DFT results

yttrium silicide YSi3 (space group I4/mmm), W at the Y position (17-fold site), 1 out of 8; SOGGA; substitution energy 3.7 eV
yttrium cobalt silicide YCoSi (space group P4/nmm), Sc at the Y position, 1 out of 8; r²SCAN (remark: doubtful: the cells may be in different spin or electronic states, so their differences needn't come from the stated change); substitution energy -0.1 eV
tetragonal PbTiO3 (space group P4mm), As at the Ti position, 1 out of 8; PET-OMat-S (machine-learned potential); substitution energy 6.6 eV
indium gallium aluminum arsenide In3Ga2Al3As8 (space group Cm), Se at the As position (site 4 of 8), 1 out of 24; HSE06 (remark: doubtful: it includes the strain energy of another functional's geometry); substitution energy 0.7 eV
eulytine (Bi4Si3O12), Mg at the Bi position, 1 out of 8; MACE-MPA-0 (machine-learned potential); substitution energy -0.9 eV
Ga-Bi compound Ga3Bi (space group P6_3/mmc), Pb at the Bi position, 1 out of 6; PET-OMat-S (machine-learned potential); substitution energy 0.0 eV
palladium tin selenide Pd5SnSe (space group P4/mmm), Ge at the Sn position, 1 out of 4; PBEsol; substitution energy 0.7 eV
indium gallium antimonide In4Ga3Sb7 (space group I-4m2), Ge at the Ga position (site 2 of 2), 1 out of 6; PBEsol+D3(BJ) (remark: doubtful: it includes the strain energy of another functional's geometry); substitution energy 0.9 eV
Hf-Pd compound Hf3Pd5 (space group P4/mmm), Zn at the Pd position (site 2 of 3), 1 out of 20; MS0 (remark: doubtful: it includes the strain energy of another functional's geometry); substitution energy 0.7 eV
NaICl2 (space group P63/mmc), Se substituting for I, 1 in 8; MACE-MPA-0 (machine-learned potential); substitution energy 1.2 eV
CsCl-type RuSi (space group Pm-3m), Pt substituting for Si, 1 in 16; r2SCAN+rVV10 (remark: doubtful); substitution energy 2.4 eV
V-Rh-Co compound V6RhCo (space group Pm-3), Ir at the Co position, 1 out of 4; PET-OMat-S (machine-learned potential); substitution energy -1.3 eV
CaF2 (space group Fm-3m), Co substituting for Ca, 1 in 8; HSE06; substitution energy 5.1 eV
ordered Hf0.5Ti0.5Te2 (space group P2/m), Ta at the Hf position, 1 out of 4; rVV10; substitution energy 1.6 eV
Zn7S5Te2 (space group P1), P at the S position (site 3 of 5), 1 out of 10; PBEsol (remark: doubtful); substitution energy 1.8 eV
MoIr3 (space group P63/mmc), In substituting for Mo, 1 in 6; PBEsol; substitution energy 1.3 eV
tetragonal SrTiO3, Ta at the Sr position, 1 out of 8; r²SCAN; substitution energy 6.1 eV
paraelectric SbSI (space group Pnma), Cd at the Sb position, 1 out of 8; BEEF-vdW (remark: doubtful: it includes the strain energy of another functional's geometry); substitution energy 0.7 eV
zirconium aluminum nitride Zr5Al3N (space group P6_3/mcm), Ge at the Al position, 1 out of 12; r2SCAN-L (remark: doubtful: it includes the strain energy of another functional's geometry); substitution energy -1.0 eV
ZnSbI (space group C2/c), In at the Zn position, 1 out of 10; LDA (remark: doubtful: it includes the strain energy of another functional's geometry); substitution energy 0.8 eV
monoclinic Ba2BiSbO6, Ge at the Bi position, 1 out of 4; PET-OMat-S (machine-learned potential); substitution energy 0.2 eV
radium scandium platinum oxide Ra2ScPtO6 (space group Fm-3m), Cl at the O position, 1 out of 24; r2SCAN+rVV10; substitution energy 1.3 eV
NbRh (space group P4/mmm), Li substituting for Nb, 1 in 16; PBEsol (remark: doubtful); substitution energy 0.8 eV
lutetium telluride Lu2Te3 (space group R-3), Sc at the Lu position (site 2 of 3), 1 out of 12; N12 (remark: doubtful: it includes the strain energy of another functional's geometry); substitution energy 0.3 eV